Computed values

Q: What does r2SCAN meta-GGA give for W diffusion along the Σ11 (113)[1-10] symmetric tilt grain boundary in bcc Mo (remark: this method missed its lab check)?
A: The energy of substitutional W above the most favourable W configuration there is 0.00 eV and the W interstitial(cy) energy relative to the W ground-state configuration there is 1.15 eV.